Within DFT (PBEsol), trigonal CsSrScI₆ (space group #149) is found to have a mean high-frequency relative permittivity of 3.397, an orientationally averaged refractive index in the long-wavelength limit of 1.843 and a Δn (ne − no) of -0.132.
Within DFT (PBEsol), trigonal HgZn₃S₃Se (space group #156) (remark: doubtful) is found to have a mean high-frequency relative permittivity of 7.410, an isotropic average of the lattice thermal conductivity tensor at 300 K of 3.457 W/m·K, a phonon thermal conductivity perpendicular to the c-axis at 300 K of 4.327 W/m·K, a c-axis κ_lat at 300 K of 1.715 W/m·K, a κl,avg (300 K, no isotope scattering) of 3.577 W/m·K and an orientationally averaged refractive index in the long-wavelength limit of 2.722.
monoclinic Li₂In₂SeS₃ (space group #5) was studied in DFT (PBEsol), where its mean high-frequency relative permittivity equals 5.383 and its orientationally averaged refractive index in the long-wavelength limit equals 2.320.
Within r2SCAN+D4, triclinic Bi₄O₇ (space group #2) (-1.5% (100) biaxial strain) is found to have a mean high-frequency relative permittivity of 6.177 and an orientationally averaged refractive index in the long-wavelength limit of 2.485.
cubic Al₃InAs₄ (space group #215) (under 3 GPa pressure) was studied in BLYP (remark: doubtful), where its mean high-frequency relative permittivity equals 10.47 and its orientationally averaged refractive index in the long-wavelength limit equals 3.236.
Within r2SCAN meta-GGA, triclinic Sc₃CuO₆ (space group #2) (+1.5% (010) biaxial strain) (remark: doubtful) is found to have a mean high-frequency relative permittivity of 6.056 and an orientationally averaged refractive index in the long-wavelength limit of 2.461.
tetragonal SrZrO₃ was studied in r2SCAN+D3(BJ)-ATM, where its mean high-frequency relative permittivity equals 4.246, its orientationally averaged refractive index in the long-wavelength limit equals 2.061 and its Δn (ne − no) equals 0.026.
Within DFT (PBEsol), trigonal Cs₂CoS₂F (space group #164) (+2.25% [0001] uniaxial strain, lateral dimensions fixed) (remark: doubtful) is found to have a mean high-frequency relative permittivity of 9.331 and an orientationally averaged refractive index in the long-wavelength limit of 3.055.